WTaO4 [P-42_1m] was studied in DFT (r2SCAN), where its electronic DOS in a window of about ±0.4 eV centered on the Fermi energy equals 0.336 states/eV per atom.
Experiment gives AuCuZn2 (Fm-3m) a = 6.11 Å (β″, Heusler (Cu2MnAl type)). Heusler AuCuZn2 [Fm-3m] was studied in DFT (PBE), where its a-axis lattice constant equals 6.164 Å, its volumetric mass density equals 11.10 g/cm3 and its mean distance to the closest neighbouring atom equals 2.669 Å.
CaSnO2S [P4/mmm] (with the lattice vectors of CaTiO2S) was studied in MACE-MPA-0 (machine-learned potential), where its K_0 equals 198 GPa.
Within revPBE, MgYAuPb [F-43m] ((001) plane strained biaxially by -1%) is found to have a calculated bandgap energy of 0.00 eV.
ordered Si0.5Ge0.5 [Pmm2] was studied in DFT (LDA), where its v_t (polycrystal) equals 3.899 km s⁻¹ and its Debye temperature from elastic constants equals 467.9 K.
C15 LuAl2 was studied in SCAN, where its average volume per atom equals 18.9 Å³/atom.
Within DFT (PBEsol), hexagonal trisodium phosphide [P6_3/mmc] (with the lattice vectors of Na3As) is found to have a mean distance to the closest neighbouring atom of 2.931 Å and a ⟨d⟩ from the P site to its 11 NNs of 3.127 Å.
rock-salt ZrS [Fm-3m] was studied in PET-OMat-S (machine-learned potential), where its E_f equals -1.38 eV per atom.